## AlMe2Cl adsorbed on α-cristobalite SiO2(101) with 4.9 NH2 per nm², undissociated, 0.61 molecules/nm²
RPA+rSE@PBEsol//r2SCAN+rVV10 results
remark: not checked against measurements; counts from the monomer, though the vapour can be largely dimers; the surface is metastable, as it has a lower form
adsorption energy E_ads (negative = exothermic): -1.72 eV

## Zr(OtBu)4 adsorbed on hydroxylated α-Al2O3(0001), with 15.3 bridging OH per nm², undissociated, 0.73 molecules/nm²
ωB97M-V//r2SCAN+rVV10 results
remark: not checked against measurements
adsorption energy E_ads (negative = exothermic): -1.21 eV

## Ta(NMe2)5 adsorbed on bare Si(100), with buckled dimers (p(2×2)), coverage 0.85 per nm², intact
HSE06-D3//r2SCAN+rVV10 results
remark: the same calculation in r2SCAN+rVV10 missed its lab check; partly dissociated, with a bond stretched by over 18%; at best metastable, as a reacted form is lower in r2SCAN+rVV10
adsorption energy E_ads (negative = exothermic): -2.46 eV

## acetylacetone (enol) adsorbed on hydroxylated monoclinic HfO2(001), with 7.6 bridging OH per nm², undissociated, 0.95 molecules/nm²
RPA@PBEsol//r2SCAN+rVV10 results
remark: not checked against measurements; at best metastable, as a reacted form is lower in r2SCAN+rVV10
adsorption energy E_ads (negative = exothermic): -1.00 eV

## H2 adsorbed on the Ru(10-15) surface precovered with 11.8 × 10^14 O atoms/cm², slab cell with a surface area of 1.35 nm²
r2SCAN+rVV10//rev-vdW-DF2 results
remark: the same calculation in rev-vdW-DF2 missed its lab check on clean surfaces; the search may have missed a lower arrangement of the layer
E_ads (negative if bound): -0.56 eV